[GGA-PBEsol] CaCdP (space group C2/m): electron effective mass m* = 0.33 m_e
[GGA-PBEsol] Ag2AlFeS4 (space group I-4): heat of formation = -0.45 eV/atom
[MS0] Mg₂SiAl₂ (space group P2/m): D(E) averaged from about 0.4 eV below to about 0.4 eV above E_F = 0.366 states/eV per atom
[GGA-PBEsol] CoNiCuAl₃ (space group Pmma), (2,2) superlattice: net magnetic moment μ = 0.02 Bohr magnetons per atom
[rev-vdW-DF2] CV₂ (space group P-3m1): computed band gap E_g = 0.00 eV; vs measured: VC0.5 (alloy, orthorhombic, Pbcn): band gap 0 eV (a metal, no gap)
[MS2] Nb3Sb (space group Pm-3n): D(E) averaged from about 0.4 eV below to about 0.4 eV above E_F = 0.726 states/eV per atom
[rSCAN] SrZrAs₂ (space group P6₃/mmc) (remark: doubtful: it includes the strain energy of another functional's geometry): heat of formation = -1.35 eV/atom
[r²SCAN] TiRh4ZnCdAl (space group P4/mmm), 1 + 1 superlattice: computed band gap E_g = 0.00 eV
[PET-OMat-S (machine-learned potential)] BaCo₂GaAs (space group Cmme), (2,2) superlattice: V/N = 20.2 Å³/atom
[HISS] Ba₂ScBiN₆ (space group P4/mmm), (2,2) superlattice (remark: doubtful: the cells may be in different spin or electronic states, so their differences needn't come from the stated change): D(E) averaged from about 0.4 eV below to about 0.4 eV above E_F = 0.576 states/eV per atom
[GGA-PBEsol] Rb₂MnBr₂Cl₂ (space group I4/mmm), (1,1) superlattice (remark: not the ground state): heat of formation = -1.55 eV/atom
[GGA-PBEsol] LaYCd₆ (space group P4/nmm), (2,2) superlattice: bulk modulus K = 65 GPa
[r2SCAN+D3(BJ)] SrAt₂ (space group P-3m1): computed band gap E_g = 3.48 eV
[r2SCAN+D3(BJ)] Mg₂Ga₂S₅, nanosheet, bilayer, one layer rotated by 180°, S directly above S: computed band gap E_g = 1.91 eV
[HSE] La₂Ir₂AlGa₂ (space group Cm): D(E) averaged from about 0.4 eV below to about 0.4 eV above E_F = 0.474 states/eV per atom
[SevenNet-l3i5 (machine-learned potential)] LiCa₂CuO₄ (space group P4/mmm): V/N = 11.7 Å³/atom
[SevenNet-l3i5 (machine-learned potential)] Fe₂CuCo₂NiCd₂ (space group P-4m2) (remark: doubtful: it relaxed to a cell whose proportions differ from the given one's by over 8%): C44 = 55.96 GPa, ω_max(Γ) of the simulation cell = 222.6 cm^-1, Hill-averaged Poisson ratio = 0.418, polycrystalline longitudinal sound velocity = 4.289 km s⁻¹, polycrystalline shear wave velocity = 1.613 km s⁻¹, Debye temperature Θ_D from the average sound velocity = 228.1 K
[GGA-PBEsol] MnPtNi6 (space group P4/mmm), 1 + 1 superlattice: ρ = 11.13 g/cm^3, average nearest-neighbor distance = 2.486 angstrom, a-axis length = 3.553 angstrom, lattice constant c = 7.118 angstrom, average distance between Pt and its 12 nearest neighbours = 2.540 angstrom, average distance between Mn and its 12 nearest neighbours = 2.489 angstrom
[HISS] TaCo₂ (space group Fd-3m): net magnetic moment μ = 0.82 Bohr magnetons per atom
[LAK] Ti₄NiPt (space group P4/mmm), (1,1) superlattice (remark: doubtful: it includes the strain energy of another functional's geometry): heat of formation = -0.48 eV/atom
[HSE] Ga₂SnBi₂ (space group I4/mmm): computed band gap E_g = 0.00 eV
[r²SCAN] Ca₂MgGa₇ (space group P-4m2): D(E) averaged from about 0.4 eV below to about 0.4 eV above E_F = 0.211 states/eV per atom
[mBEEF] LiYCu₂P₂ (space group P-3m1) (remark: doubtful: it includes the strain energy of another functional's geometry): heat of formation = -0.87 eV/atom
[GGA-PBEsol] ZnCN₂ (space group R-3m): total (electronic + ionic) dielectric constant = 16.3
[GGA-PBEsol] La₂AuZnSiGe (space group P-6m2), (1,1) superlattice: heat of formation = -0.79 eV/atom
[LDA] MoTe₂F (space group R-3m) (remark: doubtful: the cell's symmetry or starting geometry may have kept it from a lower structure): D(E) averaged from about 0.4 eV below to about 0.4 eV above E_F = 0.553 states/eV per atom
[PET-OMat-S (machine-learned potential)] Ca₂Pd₂Ga (space group Fdd2): Debye temperature Θ_D from the average sound velocity = 246.9 K
[GGA-PBEsol] GdInO₃ (space group P3m1), (1,1) superlattice: electron effective mass m* = 0.27 m_e
[PET-OMAD-S (machine-learned potential)] Pb₂CdS₃ (space group Immm): VRH shear modulus G = 21.96 GPa, Young's modulus (Voigt–Reuss–Hill average) = 58.33 GPa, Hill-averaged Poisson ratio = 0.328, polycrystalline longitudinal sound velocity = 3.430 km s⁻¹, polycrystalline shear wave velocity = 1.736 km s⁻¹, Debye temperature Θ_D from the average sound velocity = 201.8 K
[GGA-PBEsol] Ni₃Au (space group C2/m): D(E) averaged from about 0.4 eV below to about 0.4 eV above E_F = 1.474 states/eV per atom, near-E_F spin polarization = -59.11 %, highest spin magnetic moment among all atomic sites = 0.576 Bohr magnetons
[r²SCAN] AlB2-type WB₂: heat of formation = -0.05 eV/atom
[SOGGA] BaLaLuO2 (space group P4/mmm), 1 + 1 superlattice: heat of formation = -2.23 eV/atom